First-principles data

BaO8TiV2 in No. 164 by r2SCAN (remark: doubtful) -> hole effective mass (harmonic mean over directions) 2.172 m₀
Al6CuLa2Si in No. 99 by PBEsol (remark: without LO-TO splitting) -> highest-frequency Γ mode without LO–TO splitting 381 cm-1
AuIn4Pd in No. 123 by PBEsol -> average volume per atom 22.3 A^3/atom
TeZn in No. 156 by PBEsol -> unit-cell parameter a 4.289 Å, c lattice constant 35.04 Å, volumetric mass density 5.741 g/cc, mean NN distance 2.625 Å [lab value: TeZn (zincblende, F-43m): density 5.72 g/cm³ (300 K)]
GaSc2Zr in No. 123 by HSE06 -> D(E) averaged from about 0.2 eV below to about 0.2 eV above EF 0.652 states/eV per atom, Fermi velocity averaged over the Fermi surface 3.855 10⁵ m/s, Voigt–Reuss–Hill shear modulus 53.58 GPa, VRH-averaged elastic modulus E 131.7 GPa, C11 146.9 GPa, C12 30.18 GPa
GaLaPd in No. 12 by HSE06 (remark: doubtful: it includes the strain energy of another functional's geometry) -> E_f -0.93 eV/atom
AlGaIn2Se4 in No. 5 by PBEsol -> lowest zone-center optical phonon frequency (negative if imaginary) -26.17 cm-1
TiRu2RhAl2 in P4mm by r2SCAN -> E_f -0.92 eV/atom
Cd2OS in No. 156, under an applied pressure of 2 GPa by r2SCAN -> average volume per atom 20.0 A^3/atom
Nb2Ni2Y in No. 139 by PBEsol+DMFT -> largest local d moment surviving at long times in the paramagnet 0.211 μB, largest equal-time local magnetic moment of any d shell 1.781 μB, quasiparticle mass enhancement factor m*/mb 1.199
GdOSi in No. 12, uniaxial strain ∥ [11-20]: +1% by MACE-MPA-0 (machine-learned potential) -> maximum phonon frequency at Γ (simulation cell) 470.0 cm-1, ΔE vs. the undeformed cell 0.856 meV/atom, longitudinal stress in uniaxial tension (+) or compression (−) 1.541 GPa
rutile-type ZrO2 in P42/mnm, at 6 GPa by rigid-ion Morse (force field) -> lowest zone-center optical phonon frequency (negative if imaginary) 119.5 cm-1
AgAu2BaCa in No. 119 by LDA+SOC -> D(E) averaged from about 0.2 eV below to about 0.2 eV above EF 0.460 states/eV per atom
CuMgO2 in No. 123 by PBEsol+D4 -> D(E) averaged from about 0.2 eV below to about 0.2 eV above EF 0.172 states/eV per atom, Fermi velocity averaged over the Fermi surface 6.574 10⁵ m/s, C11 400.9 GPa, C12 239.1 GPa, C13 5.45 GPa, C33 250.2 GPa
GaIn4N5 in No. 44 by PET-OMat-S (machine-learned potential) -> average volume per atom 15.2 A^3/atom
BaCa3Se4 in No. 221 by PBEsol -> CBM effective mass 0.39 m₀
Cd3Sn2ZnO6 in C2 by HSE06 (remark: doubtful) -> CBM effective mass 0.99 m₀
BaAu2SnTe4 in I222 by HSE06 -> calculated energy band gap 0.90 eV
CaYZn2Ga4 in Amm2 by AM05 -> D(E) averaged from about 0.2 eV below to about 0.2 eV above EF 0.360 states/eV per atom
GeO7Sc2Si in No. 8, -2.25% biaxial (001) strain at constant perpendicular cell length by r2SCAN -> ε(0) 10.6
Al2BaBi2O7 in No. 155, +1.5% biaxial (0001) strain at constant perpendicular cell length by MACE-MPA-0 (machine-learned potential) (remark: without LO-TO splitting) -> highest-frequency Γ mode without LO–TO splitting 872 cm-1
BaCaO5Sr3 in No. 8 by r2SCAN+D3(BJ) (remark: doubtful: it includes the strain energy of another functional's geometry) -> alloy formation enthalpy from the C2/m parent compounds BaSr4O5 and BaCa4O5 11.85 meV/atom
CdIr2Nb in No. 123 by r2SCAN -> average volume per atom 16.4 A^3/atom
Ge3Si2C in I-4m2 by GFN1-xTB (tight binding) -> C33 140.4 GPa, C44 44.78 GPa, Poisson's ratio (Voigt–Reuss–Hill average) 0.315, empirical Vickers hardness estimate 6.074 GPa, vL (polycrystal) 6.085 km s⁻¹, transverse wave speed cT in a polycrystalline solid 3.163 km s⁻¹